α-quartz SiO2 in P3221, gap: HSE06 by the Bethe-Salpeter equation (on r²SCAN's bands) => BSE-calculated electron–hole binding energy of the lowest-lying spin-singlet exciton 1.256 eV, first bright exciton energy above S1 1071 meV, energy difference ΔE between the first non-dark singlet state and the lowest singlet state 0.000 meV, singlet–triplet energy gap ΔEST 272.9 meV; vs experimental value: exciton binding energy 0.6 eV (α-quartz, single crystal, approximate, absorption edge minus first exciton peak)
monoclinic Cu3O5Si in C2/m, temperature: 300 by r²SCAN+U => r2SCAN+U BTE 4ph share of heat-carrying phonon scattering at T = 300 K 15.5 %, phonon mean free path at 50% cumulative lattice thermal conductivity at 300 K (BTE, r2SCAN+U) 37.0 nm
tetragonal GaGe2Sb in I-42d, temperature: 300 by Boltzmann equation in PBEsol => mean relative phonon linewidth at 300 K (BTE, PBEsol) 0.73 %, κC/(κP + κC) at T = 300 K (PBEsol phonon BTE) 1.34 %
tetragonal Ca2PrZn intermetallic in I4/mmm by r²SCAN+rVV10 (remark: 4f moments left out) => net magnetic moment μ 0.00 Bohr magnetons per atom
tetragonal niobium vanadium oxide (NbV3O10) in P-4m2 by r²SCAN+rVV10 => ΔHf -2.54 eV per atom
Cs2AgNdBr6 in Fm-3m, (111) surface by r²SCAN+rVV10 => surface formation energy 0.24 J/m²
AlCCr2 MAX phase, (10-11) face by r²SCAN => surface formation energy 2.11 J/m²
lisiguangite (BiCuPtS3) by r²SCAN+rVV10 => ΔHf -0.47 eV per atom
rhombohedral AlAsO3 in R-3 by HSE => theoretical smallest direct gap 5.84 eV
rhombohedral HgInPSe in R3m by r²SCAN => cell volume per atom 27.4 Å³/atom
CaSc2O4 in Pnma by Boltzmann equation in r²SCAN => proportion of κL due to wave-like phonon tunnelling at 300 K (Boltzmann equation, r2SCAN) 9.73 %, κL,max/κL,min at 300 K (r2SCAN, BTE) 2.41, κ_lat along the lowest-conductivity axis (T = 300 K, BTE, r²SCAN) 4.74 W/(m·K), mean relative phonon linewidth at 300 K (BTE, r2SCAN) 1.83 %, directionally averaged lattice contribution to the thermal conductivity at 300 K (DFT, r2SCAN) 7.01 W/(m·K)
tetragonal AgAs2In3S2 in P-4m2 by Boltzmann equation in r²SCAN+rVV10 => proportion of κL due to wave-like phonon tunnelling at 300 K (Boltzmann equation, r2SCAN) 5.00 %, κL,max/κL,min at 300 K (r2SCAN, BTE) 3.87, κ_lat along the lowest-conductivity axis (T = 300 K, BTE, r²SCAN) 0.59 W/(m·K), mean relative phonon linewidth at 300 K (BTE, r2SCAN) 2.60 %, direction-averaged lattice thermal conductivity κL at 300 K from dispersion-corrected r2SCAN 1.71 W/(m·K)
orthorhombic zinc indium aluminum oxide (ZnInAlO4) in Cmcm by r²SCAN => ρ 5.59 g/cm3, ΔE vs. competing phases 92 meV per atom, cohesive energy of the solid 4.94 eV per atom
WMo2O6 in P42/mnm by r²SCAN+U, with PBEsol+U's ε∞ => total (electronic + ionic) dielectric constant 18.0
trigonal bismuth tin selenide (Bi2Sn2Se5) in P-3m1 by r²SCAN+rVV10 => bulk elastic modulus 39 GPa
orthorhombic samarium rhodium arsenide (Sm3Rh4As4) in Immm by r²SCAN, with independent particles => Im(ñ) of the film at 193 nm 1.91, Re(ñ) of the film at 193 nm 1.82
triclinic Ag2CdSe2SiTe2 in P1, temperature: 300 by r²SCAN => lattice thermal conductivity along [001] at 300 K obtained by solving the BTE with r2SCAN force constants 0.57 W/(m·K)
triclinic F5OV2 in P1 by r²SCAN => net magnetic moment μ 0.38 Bohr magnetons per atom
tetragonal P4SSc5 in I4/m by Meep, on r²SCAN => extinction ratio of the wire-grid polariser at a wavelength of 365 nm 26.0 dB, WGP transmittance at 365 nm 66 %
MgPd3Sn in Cmcm, (100) surface by r²SCAN => surface formation energy 1.08 J/m²
monoclinic Ba2GaGeN in P2_1/m by r²SCAN+rVV10 => ρ 5.39 g/cm3, ΔE vs. competing phases -38 meV per atom, cohesive energy of the solid 4.06 eV per atom
monoclinic tin oxide (Sn2O3) in P2_1/c by r²SCAN => ΔHf -1.67 eV per atom
orthorhombic Sc12MgCo5 intermetallic in Immm by r²SCAN => rigidity modulus 28 GPa, modulus of elasticity in tension 73 GPa
orthorhombic Ba2GeTe4 in Ama2 by HSE => net magnetic moment μ 0.00 Bohr magnetons per atom
rhombohedral ordered BiSbTe1.5Se1.5 in R3m by HSE => theoretical band gap 0.56 eV
orthorhombic B5O12Tm3 in Pmna by GGA-PBEsol => ΔHf -3.07 eV per atom
tetragonal AgAl3Sb2Te2 in P-4m2 by r²SCAN => theoretical smallest direct gap 1.25 eV
triclinic AsBi3S3Te3 in P1, (100) face by r²SCAN+rVV10 => surface formation energy 0.15 J/m²
monoclinic ordered TeBr0.5Cl0.5 in C2/m, (30-2) face by r²SCAN+rVV10 => surface formation energy 0.15 J/m²
monoclinic rubidium chromium vanadium oxide (RbCrV2O7) in P2/c, (100) face by r²SCAN+U (remark: may be polar) => surface formation energy 1.05 J/m²
monoclinic potassium cadmium tin oxide (K2CdSnO4) in C2 by DD-RSH-CAM with spin-orbit coupling => theoretical band gap 4.94 eV
tetragonal CaLi2O4Si in I-42m by r²SCANh => total (electronic + ionic) dielectric constant 8.9